DFT results

Ni4Pt3Fe (Immm)
functional: SevenNet-0 (machine-learned potential)
wavenumber of the lowest-lying optical phonon at the Brillouin zone centre (negative if imaginary): 68.05 cm^-1

Ga2La3Ge4 (C2/m)
functional: PET-MAD-S 1.6 (machine-learned potential)
wavenumber of the lowest-lying optical phonon at the Brillouin zone centre (negative if imaginary): 43.87 cm^-1

Zn4PdPt5 (P4/mmm)
functional: DFT (PBEsol)
wavenumber of the lowest-lying optical phonon at the Brillouin zone centre (negative if imaginary): 42.31 cm^-1

Cd2Mg2Se3Te (R3m)
functional: DFT (PBEsol)
wavenumber of the lowest-lying optical phonon at the Brillouin zone centre (negative if imaginary): 24.60 cm^-1

Sn6CuLa2 (Amm2)
functional: SevenNet-l3i5 (machine-learned potential)
wavenumber of the lowest-lying optical phonon at the Brillouin zone centre (negative if imaginary): -38.85 cm^-1

InCdSbSe (R3m)
functional: PET-OMat-S (machine-learned potential)
wavenumber of the lowest-lying optical phonon at the Brillouin zone centre (negative if imaginary): 33.14 cm^-1

Sc3SiN (P4/mbm)
functional: DFT (PBEsol)
wavenumber of the lowest-lying optical phonon at the Brillouin zone centre (negative if imaginary): 89.83 cm^-1

Rh4VMg3 (P4/mmm)
functional: PET-OMat-S (machine-learned potential)
wavenumber of the lowest-lying optical phonon at the Brillouin zone centre (negative if imaginary): 78.13 cm^-1

GaCr2N (R3m)
functional: DFT (PBEsol)
wavenumber of the lowest-lying optical phonon at the Brillouin zone centre (negative if imaginary): 110.2 cm^-1

TiMnRhGe (F-43m)
functional: PET-OMat-S (machine-learned potential)
wavenumber of the lowest-lying optical phonon at the Brillouin zone centre (negative if imaginary): 206.6 cm^-1

GaMn2Ge (I4mm)
functional: DFT (PBEsol)
wavenumber of the lowest-lying optical phonon at the Brillouin zone centre (negative if imaginary): 105.7 cm^-1

Co3TaTi2 (P4/mmm)
functional: SevenNet-l3i5 (machine-learned potential)
wavenumber of the lowest-lying optical phonon at the Brillouin zone centre (negative if imaginary): -29.16 cm^-1

BeCd2ZnS4 (R3m)
functional: PET-OMat-S (machine-learned potential)
wavenumber of the lowest-lying optical phonon at the Brillouin zone centre (negative if imaginary): 35.93 cm^-1

TiW2SiC4 (P3m1)
functional: PET-MAD-S 1.6 (machine-learned potential)
wavenumber of the lowest-lying optical phonon at the Brillouin zone centre (negative if imaginary): 67.33 cm^-1

Ti2In3 (P4/m)
functional: PET-OMat-S (machine-learned potential)
wavenumber of the lowest-lying optical phonon at the Brillouin zone centre (negative if imaginary): 91.13 cm^-1

NiV (P4/nmm)
functional: MEAM (force field)
wavenumber of the lowest-lying optical phonon at the Brillouin zone centre (negative if imaginary): 197.7 cm^-1

Pd5S2 (C2/c)
functional: DFT (PBEsol)
wavenumber of the lowest-lying optical phonon at the Brillouin zone centre (negative if imaginary): 59.83 cm^-1

AlGaNSb (Cc)
functional: DFT (PBEsol)
wavenumber of the lowest-lying optical phonon at the Brillouin zone centre (negative if imaginary): 84.98 cm^-1

Ni2PdPt2Fe5 (P4/mmm)
functional: PET-OMat-S (machine-learned potential)
wavenumber of the lowest-lying optical phonon at the Brillouin zone centre (negative if imaginary): 52.00 cm^-1

SnPbMgS3 (P3m1)
functional: PET-OMat-S (machine-learned potential)
wavenumber of the lowest-lying optical phonon at the Brillouin zone centre (negative if imaginary): 49.39 cm^-1

Ir2CoAl4 (R-3m)
functional: SevenNet-l3i5 (machine-learned potential)
wavenumber of the lowest-lying optical phonon at the Brillouin zone centre (negative if imaginary): 69.18 cm^-1

AuBa2 (I4/mcm)
functional: DFT (PBEsol)
wavenumber of the lowest-lying optical phonon at the Brillouin zone centre (negative if imaginary): 25.57 cm^-1

Ir4Ru (R-3m)
functional: PET-OMAD-S (machine-learned potential)
wavenumber of the lowest-lying optical phonon at the Brillouin zone centre (negative if imaginary): 86.13 cm^-1

CoAsTe (P213)
functional: DFT (PBEsol)
wavenumber of the lowest-lying optical phonon at the Brillouin zone centre (negative if imaginary): 109.5 cm^-1